Computed values

Q: What does SevenNet-0 (machine-learned potential) give for a neutral Nd monovacancy in NdIrSi3 (space group I4mm) (pure-element reservoirs, 25-atom supercell)?
A: The E_form is 3.47 eV.

Task: estimate the MACE-MPA-0 (machine-learned potential) result for a neutral Nb interstitial in Nb3SnS6 (space group P6322) (40-atom cell, from the pure elements).
Answer: E_form 1.13 eV

Task: estimate the LAK result for the neutral H interstitial in MgO (space group Ibam) (supercell of 48 atoms, under magnesium-rich conditions) (remark: doubtful: it includes the strain energy of another functional's geometry).
Answer: E_form 2.68 eV

Task: estimate the r2SCAN+SOC result for a neutral N monovacancy (next to 1 Hf and 5 Ti) in ordered Hf0.5Ti2.5N2 (space group P-1) (pure-element reservoirs, 30-atom supercell) (remark: doubtful: it includes the strain energy of another functional's geometry).
Answer: E_form 4.27 eV

Q: What does MACE-MPA-0 (machine-learned potential) give for a neutral Ta vacancy in TaRuPt2 (space group P4/mmm) (32-atom cell, from the pure elements)?
A: The E_form is 3.11 eV.

Q: What does r2SCAN+SOC give for a neutral Ta vacancy in ZrTa2Ir9 (space group P4/mmm) (24-atom cell, from the pure elements)?
A: The E_form is 5.67 eV.

Q: What does r2SCAN+SOC give for neutral antisite As on the Se sublattice in Y8As4PSe3 (space group R-3m) (pure-element reservoirs, 32-atom supercell) (remark: doubtful: it includes the strain energy of another functional's geometry)?
A: The E_form is 0.51 eV.

Task: estimate the HSE06+D3(BJ) result for a neutral Se monovacancy (site 7 of 8) in NbW2MoSe8 (space group Cm) (pure-element reservoirs, 24-atom supercell) (remark: doubtful: it includes the strain energy of another functional's geometry).
Answer: E_form 3.15 eV

Q: What does MACE-MPA-0 (machine-learned potential) give for a neutral Sr monovacancy in BaSr2InO (space group P4/mmm) (pure-element reservoirs, 30-atom supercell)?
A: The E_form is 1.09 eV.

Task: estimate the GGA-PBEsol result for a neutral Au monovacancy (site 1 of 2) in Ba8RhAu4 (space group R-3m) (pure-element reservoirs, 26-atom supercell).
Answer: E_form 0.70 eV

Q: What does mBEEF give for neutral antisite Mo on the Ti sublattice in TiMoSn (space group I4/mmm) (pure-element reservoirs, 30-atom supercell) (remark: doubtful: it includes the strain energy of another functional's geometry)?
A: The E_form is 0.85 eV.

Task: estimate the r²SCAN result for a neutral Pd monovacancy in YPdAuIn (space group F-43m) (pure-element reservoirs, 32-atom supercell).
Answer: E_form 0.85 eV